Computed values

Within HSE06, příbramite (copper antimony diselenide) (space group Pnma, no. 62) (+1.5% biaxial strain parallel to (001)) is found to have a computed band gap of 1.20 eV. When unstrained CuSbSe2 (Pnma) is measured, the optical gap is 1.05 eV.
nickel monosilicide (space group P6_3/mmc, no. 194) was studied in PW91, where its density of states within about 0.2 eV of the Fermi level equals 0.420 states/eV per atom and its mean Fermi velocity equals 7.240 10⁵ m/s.
Within PBEsol, ScCd2NbO6 (space group P4/mmm, no. 123) (remark: doubtful) is found to have a density of states within about 0.2 eV of the Fermi level of 0.040 states/eV per atom.
Within PBE, rock-salt titanium monocarbide is found to have a formation energy of -0.89 eV per atom. Measurements on it find a formation enthalpy of -185 kJ/mol (NaCl type, 298 K).
t-hafnia (biaxially strained by -3.6% in the (100) plane, cell otherwise fixed) was studied in PBEsol, where its energy relative to the unstrained cell equals 45.16 meV/atom and its mean in-plane stress, positive in tension equals -19.95 GPa.
Sc3Y2N5 (space group C2/m) was studied in LDA, where its volume equals 12.1 Å³ per atom.
wurtzite InSb (space group P63mc) was studied in PBEsol (remark: doubtful), where its density equals 5.670 g/cm³. When InSb (cubic, F-43m) is measured, the density is 5.74 g/cm³ (at the melting point).
Within mBJ, Cd2Zn3S5 (space group R3m, no. 160) (-2% biaxial strain parallel to (11-20)) is found to have a hole mass (harmonic mean over directions) of 0.729 m_e.
Within PBEsol, Pb4C3Ge (space group Amm2, no. 38) (biaxially strained by -3% in the (010) plane, cell otherwise fixed) is found to have a computed band gap of 0.00 eV.
CaF2-type cobalt disilicide (uniaxially strained by +1.2% along [111]) was studied in PBE, where its density of states within about 0.2 eV of the Fermi level equals 0.340 states/eV per atom and its mean Fermi velocity equals 7.511 10⁵ m/s.
RuIrNi (space group I4mm, no. 107) (using the RuCoNi cell parameters) was studied in LDA, where its density of states within about 0.2 eV of the Fermi level equals 1.157 states/eV per atom and its mean Fermi velocity equals 4.211 10⁵ m/s.
CuLi2Sn (space group Fm-3m, no. 225) was studied in PBE, where its formation energy equals -0.19 eV per atom.
Hf2ZrNbN4 (space group P2/m, no. 10) was studied in SevenNet-0 (machine-learned potential), where its volume equals 11.7 Å³ per atom.
Within LAK, alpha-Mg3Bi2 (space group P-3m1) is found to have a volume of 29.3 Å³ per atom.
TaTiN2 (space group P-6) (-1.5% biaxial strain in the (0001) plane) was studied in PBEsol, where its strain normal to the (0001) plane equals 0.656 %.
SrV2TlO6 (space group P4/mmm, no. 123) was studied in PBE+U, where its largest spin moment on one atom equals 0.900 μB.